Calculated properties

- TMCS adsorbed on a bare GaN(10-10) surface, molecularly adsorbed at 1.01 per nm²: r2SCAN+rVV10 (remark: not checked against measurements; at best metastable, as a reacted form is lower in r2SCAN+rVV10) adsorption energy, defined as E(adsorbate/surface) − E(surface) − E(free adsorbate) -0.91 eV
- Ruddlesden-Popper phase Sr2HfO4, P42/ncm film in (001) orientation, strained 0% along both in-plane directions: r2SCAN+rVV10 (remark: not checked against measurements) oxygen character of the valence-band-edge states 0.93, strontium character of the valence-band-edge states 0.05, CBM Hf fraction 0.81, CBM Sr fraction 0.15
- amorphous In-Ga-Zn oxide (In:Ga:Zn = 1:3:6), hydroxyl's O at interstitial H (charge +1): r2SCAN ΔSCF (remark: a learned potential made the glass; without the cell's charged background, about 0.2 eV higher per unit of positive charge; some sites aren't minima in HSE06; some sites include a lasting rearrangement of the glass) O 1s XPS binding-energy shift from the element's mean in the defect-free film (15-site average) 1.35 eV, O 1s chemical shift with respect to the average O 1s binding energy in the defect-free film, lowest of 15 sites 0.47 eV, O 1s core-level shift (CLS) from the mean O 1s BE of the defect-free film, maximum across 15 sites 2.03 eV, average O 1s binding energy of the 3 sites bonded to 1 Ga and 1 Zn minus the average for O in the defect-free film 1.62 eV, average O 1s binding energy of the 3 sites bonded to 1 In and 2 Zn minus the average for O in the defect-free film 1.01 eV, mean O 1s core-level binding-energy shift over the 3 sites bonded to 3 Zn (relative to the O mean in the defect-free film) 1.51 eV
- Cu in Fm-3m, W-P complex formed by replacing two Cu atoms with one W and one P, supercell size: 108 sites: RPBE on rescaled r2SCAN geometries (remark: not checked against measurements; only an order of magnitude, with no vibrational entropy) base-10 logarithm of the mass-action constant for pair formation at 100 °C (dilute solution, concentrations per host atom) 6.6, base-10 logarithm of the mass-action constant for pair formation at 400 °C (dilute solution, concentrations per host atom) 4.2
- W_Ga with added H near the a-SiO2/a-InGaZnO4 interface, 2.7 Å deep in a-InGaZnO4, measured from interface 1: hybrid DFT (HSE06) (remark: one site in one model; one charge is only metastable; this method missed its lab check) ε(+1/0) − E_VBM, a-InGaZnO4 3.67 eV
- gaseous MoOCl(OtBu), name: (tert-butoxo)chlorooxomolybdenum: ωB97M-V//ωB97X-D3(BJ) (remark: the singlet is spin-contaminated, so the true gap may differ much) ΔE_elec(singlet − triplet) 0.18 eV
- amorphous In-Zn oxide (In:Zn = 1:3), O atom (neighbours Zn at 1.95 Å (which has 3 O), Zn at 1.98 Å (4 O), In at 2.09 Å (5 O), In at 2.13 Å (6 O); 2.78 Å from the defect) at an O vacancy (charge 0; the missing O was bonded to 2 In and 2 Zn; nearest metals Zn at 1.6 Å, In at 2.0 Å, Zn at 2.2 Å, In at 2.6 Å and Zn at 2.7 Å): r2SCAN ΔSCF (remark: not checked against measurements; a learned potential made the glass; it may ionize in a larger cell) O 1s BE shift vs. mean O BE of the defect-free film -0.39 eV
- amorphous HfO2 with 6.7 OH/nm², reaction O-H* + Hf(MeCp)2Me2 → O-Hf(MeCp)Me2* + MeCpH (Hf(MeCp)2Me2 = dimethylbis(methylcyclopentadienyl)hafnium) at a full inhibitor layer of bis(dimethylamino)dimethylsilane (bound by SiMe2(NMe2)2 + H* → SiC4H12N* + C2H7N; 1.7 per nm²), 1.19 nm² supercell: optB88-vdW//r2SCAN+rVV10 (remark: not checked against measurements; a higher saddle may lie on the way; a surface atom is drawn up, over an unknown barrier; an unconfirmed saddle; crowded by its periodic images; one patch of a glass that a learned potential made) barrier height measured from the adsorbed state 3.04 eV
- phosphosilicate glass with one P to eight Si (modelled as Si32P4O74), one Ar atom: transition-state theory on rev-vdW-DF2 on r2SCAN+rVV10 geometries (remark: not checked against measurements; the glass is a bond-switching model; uncertain by an order of magnitude or more; a real film may be far more permeable) median log10 gas permeability over 5 cells (mol·m⁻¹·s⁻¹·Pa⁻¹, dilute limit, 25 °C) -34.7, median log10 gas permeability over 5 cells (mol·m⁻¹·s⁻¹·Pa⁻¹, dilute limit, 200 °C) -27.1, median log10 gas permeability over 5 cells (mol·m⁻¹·s⁻¹·Pa⁻¹, dilute limit, 400 °C) -23.2, median log10 gas permeability over 5 cells (mol·m⁻¹·s⁻¹·Pa⁻¹, dilute limit, 900 °C) -19.3
- polar orthorhombic (Pca21) ZrO2 with Ce on 12.5% of the cation sites, (001) film, 0% biaxial strain, one Zr28Ce4O64 SQS: DFT (PBEsol) (remark: not checked against measurements) mean static dielectric constant at fixed strain 29.5, through-thickness static dielectric constant at fixed strain 32.8, ε_∞ (mean) 5.83, static dielectric tensor component ε_11 at fixed strain, with 1 along the long axis a 24.8, static dielectric tensor component ε_22 at constant strain 31.0, static dielectric constant parallel to the polarization axis c at constant strain 32.8
- WSi2 in I4/mmm, C11b, [100](001) shear, all other σ_ij = 0: DFT (r2SCAN) strain energy at 1.4% shear strain 1.8 meV per atom, strain energy at 3.5% shear strain 11.3 meV per atom, strain energy at 7% shear strain 45.1 meV per atom, strain energy at 10.5% shear strain 99.8 meV per atom, strain energy at 14% shear strain 174.2 meV per atom, strain energy at 17.5% shear strain 266.6 meV per atom
- F on O's site in amorphous In-Ga oxide (In:Ga = 3:1), at an O site originally bonded to Ga at 1.85 Å, In at 2.17 Å, In at 2.31 Å, In at 2.32 Å: HSE06 (relaxed in HSE06) (remark: a learned potential made the glass; not checked against measurements; one site in one model) reaction energy E_r for occupying the vacant O site from ½F2 (charge state going from 0 to +1, electron chemical potential at the CBM, negative if downhill) -4.24 eV, reaction energy E_r for occupying the vacant O site from ½F2 (charge state going from +2 to +1, electron chemical potential at the CBM, negative if downhill) -4.34 eV
- Σ57 (774)[1-10] symmetric tilt grain boundary in bcc W: DFT (r2SCAN) (remark: this method missed its lab check) grain boundary energy 2.937 J/m², excess volume per unit area 0.30 Å
- 5-layer stack of BN in Ab Bc Ca Ab Bc stacking, stacking listed bottom to top, anions in uppercase: HSE06-D3(BJ) on r2SCAN+rVV10 geometries (remark: not checked against measurements) out-of-plane potential difference (top minus bottom, in vacuum) 463.4 mV, perpendicular 2D polarization P_⊥ (positive from bottom to top) 4.103 pC/m
- sinoite (Si2ON2), As-for-O substitution: G0W0@r2SCAN + r2SCAN relaxation energies (remark: the host's gap may be too narrow; not converged with the cell's size; not checked against measurements) ε(+1/0) − E_v 1.94 eV, ε(0/-1) − E_v 3.89 eV
- adsorbed TaCl5 on a bare β-Ga2O3 (010) surface, molecularly adsorbed at 0.73 per nm²: r2SCAN+rVV10 (remark: partly dissociated, with a bond stretched by over 18%; the surface is metastable, as it has a lower form; at best metastable, as a reacted form is lower in r2SCAN+rVV10) slab deformation energy 2.05 eV, adsorbate deformation energy 4.04 eV, interaction energy (E_int) of the distorted fragments, adsorbate and surface -9.87 eV, E_c^nl contribution to E_ads -0.70 eV, zero-point energy change upon adsorption (ΔZPE) 0.03 eV, highest harmonic wavenumber of the adsorbate 412 cm-1